{"formula": "tetragonal MgAl2GeN4", "sg": "I-42m", "case": "absolute temperature 600 K", "xc": "r2SCAN", "lattice thermal conductivity κL in the a direction [W/(m·K)]": 40, "lattice thermal conductivity κl in the b direction [W/(m·K)]": 40, "lattice part of the thermal conductivity along c [W/(m·K)]": 39}
{"formula": "cubic Ca4As2Se", "sg": "Fd-3m", "case": "absolute temperature 600 K", "xc": "r²SCAN+rVV10", "κL [W/(m·K)]": 2.1, "kL (no isotope scattering) [W/(m·K)]": 2.1, "phonon thermal conductivity for a grain size of 100 nm [W/(m·K)]": 1.6, "phonon thermal diffusivity Dph [mm²/s]": 1.7, "CV/V [MJ/(m³ K)]": 1.26, "heat-capacity-weighted anharmonic linewidth-to-frequency ratio in percent": 2.5}
{"formula": "orthorhombic Cs3SbS4", "sg": "Pnma", "case": "absolute temperature 300 K", "xc": "r²SCAN+rVV10", "lattice thermal conductivity κL in the a direction [W/(m·K)]": 0.27, "lattice thermal conductivity κl in the b direction [W/(m·K)]": 0.31, "lattice part of the thermal conductivity along c [W/(m·K)]": 0.28}
{"formula": "orthorhombic CdUO4 (cadmium uranium oxide)", "sg": "Cmmm", "case": "absolute temperature 300 K", "xc": "r2SCAN", "κL [W/(m·K)]": 9.1, "kL (no isotope scattering) [W/(m·K)]": 9.2, "phonon thermal conductivity for a grain size of 100 nm [W/(m·K)]": 6.4, "phonon thermal diffusivity Dph [mm²/s]": 3.8, "CV/V [MJ/(m³ K)]": 2.38, "heat-capacity-weighted anharmonic linewidth-to-frequency ratio in percent": 2.6}
{"formula": "Tl4Ce3YS8", "sg": "R-3m", "case": "at 300 K", "xc": "r²SCAN+rVV10", "κL [W/(m·K)]": 1.4, "kL (no isotope scattering) [W/(m·K)]": 1.4, "phonon thermal conductivity for a grain size of 100 nm [W/(m·K)]": 1.1, "phonon thermal diffusivity Dph [mm²/s]": 0.99, "CV/V [MJ/(m³ K)]": 1.44, "heat-capacity-weighted anharmonic linewidth-to-frequency ratio in percent": 3.2}
{"formula": "Sr5Sn2As6", "sg": "Pbam", "case": "at 300 K", "xc": "r²SCAN+rVV10", "κL [W/(m·K)]": 1.9, "kL (no isotope scattering) [W/(m·K)]": 1.9, "phonon thermal conductivity for a grain size of 100 nm [W/(m·K)]": 1.4, "phonon thermal diffusivity Dph [mm²/s]": 1.3, "CV/V [MJ/(m³ K)]": 1.39, "heat-capacity-weighted anharmonic linewidth-to-frequency ratio in percent": 1.5}
{"formula": "orthorhombic TiOBr", "sg": "Pmmn", "case": "absolute temperature 300 K", "xc": "r²SCAN+U+rVV10", "lattice thermal conductivity κL in the a direction [W/(m·K)]": 12, "lattice thermal conductivity κl in the b direction [W/(m·K)]": 15, "lattice part of the thermal conductivity along c [W/(m·K)]": 1.3}
{"formula": "monoclinic Ca2CoTeO6", "sg": "P21/c", "case": "absolute temperature 300 K", "xc": "r²SCAN+U", "κL [W/(m·K)]": 5.1, "kL (no isotope scattering) [W/(m·K)]": 5.1, "phonon thermal conductivity for a grain size of 100 nm [W/(m·K)]": 3.8, "phonon thermal diffusivity Dph [mm²/s]": 1.9, "CV/V [MJ/(m³ K)]": 2.74, "heat-capacity-weighted anharmonic linewidth-to-frequency ratio in percent": 2.1}
{"formula": "rhombohedral ZnMn2GeO6", "sg": "R3", "case": "absolute temperature 600 K", "xc": "r²SCAN+U", "κL [W/(m·K)]": 3.3, "kL (no isotope scattering) [W/(m·K)]": 3.3, "phonon thermal conductivity for a grain size of 100 nm [W/(m·K)]": 2.6, "phonon thermal diffusivity Dph [mm²/s]": 0.87, "CV/V [MJ/(m³ K)]": 3.77, "heat-capacity-weighted anharmonic linewidth-to-frequency ratio in percent": 4.1}
{"formula": "orthorhombic Ca2SnS4 (calcium tin sulfide)", "sg": "Cmmm", "case": "absolute temperature 600 K", "xc": "r²SCAN+rVV10", "lattice thermal conductivity κL in the a direction [W/(m·K)]": 2.6, "lattice thermal conductivity κl in the b direction [W/(m·K)]": 2.4, "lattice part of the thermal conductivity along c [W/(m·K)]": 4.4}
{"formula": "rhombohedral Ba3LaBiS6 (barium lanthanum bismuth sulfide)", "sg": "R-3c", "case": "absolute temperature 600 K", "xc": "r²SCAN+rVV10", "lattice thermal conductivity κL in the a direction [W/(m·K)]": 0.70, "lattice thermal conductivity κl in the b direction [W/(m·K)]": 0.70, "lattice part of the thermal conductivity along c [W/(m·K)]": 1.0}
{"formula": "triclinic YPSe2S2", "sg": "P-1", "case": "absolute temperature 600 K", "xc": "r²SCAN+rVV10", "lattice thermal conductivity κL in the a direction [W/(m·K)]": 1.5, "lattice thermal conductivity κl in the b direction [W/(m·K)]": 1.2, "lattice part of the thermal conductivity along c [W/(m·K)]": 0.49}